amorphous As₁₂Se₈₈
functional: r2SCAN+rVV10
remark: a learned potential made the glass
ε_∞: 7.51
static dielectric constant ε_0: 9.59

amorphous Ge₂₈S₅₂Se₂₀
functional: r2SCAN+rVV10
remark: a learned potential made the glass
ε_∞: 4.87
static dielectric constant ε_0: 6.38

amorphous As₂₉Ge₁₉Se₄₁Si₁₁
functional: r2SCAN+rVV10
remark: a learned potential made the glass
ε_∞: 8.66
static dielectric constant ε_0: 12.3

amorphous Al₀.₈Sc₀.₁₂La₀.₀₈O₁.₅
functional: r2SCAN+rVV10
remark: a learned potential made the glass
ε_∞: 3.04
static dielectric constant ε_0: 10.5